Computed values

At the r²SCAN level, SrSi2 (strontium disilicide) (space group P63/mmc) shows a resistivity at 300 K of a square wire 8 nm wide in r2SCAN of 44.2 μΩ cm.

According to Boltzmann equation in PET-MAD, on a structure that the potential relaxed and DFT didn't, CuAu2TaSe4 (space group P-42m) (temperature: 300) has a mean width of the phonons, as a share of their frequency, at 300 K by the Boltzmann equation in a learned potential of 10.48 %.